Calculated properties

triclinic VP₂O₄Cl₇ (P-1) was studied in r²SCAN+rVV10 shifted to the HSE06 gap, where its direct absorption edge (α = 1 μm⁻¹) equals 3.18 eV, its calculated optical absorption onset relative to Eg equals 0.02 eV, its direct absorption edge (α = 10 μm⁻¹) equals 3.19 eV, its 589 nm absorption coefficient due to k-conserving transitions equals 0.00 per μm and its maximum theoretical PV efficiency for a 0.5-micrometer-thick absorber (direct absorption only) equals 2.9 %.

rhombohedral BaHgCr₂O₈ (R-3) was studied in r²SCAN shifted to the HSE06 gap, where its direct absorption edge (α = 1 μm⁻¹) equals 3.58 eV, its calculated optical absorption onset relative to Eg equals 0.07 eV, its direct absorption edge (α = 10 μm⁻¹) equals 3.96 eV, its 589 nm absorption coefficient due to k-conserving transitions equals 0.00 per μm and its maximum theoretical PV efficiency for a 0.5-micrometer-thick absorber (direct absorption only) equals 0.9 %.

Within r²SCAN+U shifted to the HSE06 gap, monoclinic Mg₂CoWO₆ (P2₁/c) is found to have a direct absorption edge (α = 1 μm⁻¹) of 3.64 eV, a calculated optical absorption onset relative to Eg of 0.08 eV, a direct absorption edge (α = 10 μm⁻¹) of 3.85 eV, a 589 nm absorption coefficient due to k-conserving transitions of 0.00 per μm and a maximum theoretical PV efficiency for a 0.5-micrometer-thick absorber (direct absorption only) of 0.8 %.

Within r²SCAN shifted to the HSE06 gap, BaMg2Zr2O7 (I4/mmm) is found to have a direct absorption edge (α = 1 μm⁻¹) of 5.26 eV, a calculated optical absorption onset relative to Eg of 0.57 eV, a direct absorption edge (α = 10 μm⁻¹) of 5.83 eV, a 589 nm absorption coefficient due to k-conserving transitions of 0.00 per μm and a maximum theoretical PV efficiency for a 0.5-micrometer-thick absorber (direct absorption only) of 0.0 %.